DFT results

Within hybrid DFT (HSE06), substitutional Os on the Ga site (OsGa) in wurtzite GaN (No. 186) (charge +2, spin 1/2, about Cs symmetry, nucleus: Ga with 4 N at 1.92 to 2.03 Å, 3.29 Å from the atom with the most spin, mean of 2 alike) (remark: the isotropic part lacks core polarization) is found to have an A_iso(⁶⁹Ga) of 31.5 MHz and a ⁶⁹Ga anisotropic hyperfine parameter b (A∥ = a + 2b) of 4.50 MHz.